Compound	Symmetry	System	Functional	Average volume per atom [Å³ per atom]
ZrTi$_2$GeO$_8$	Cm, No. 8	at p = 10 GPa	PET-OMat-S (machine-learned potential)	11.6
KTlCdHfS$_4$	I222, No. 23	-	PET-OMat-S+D3(BJ) (machine-learned potential)	24.8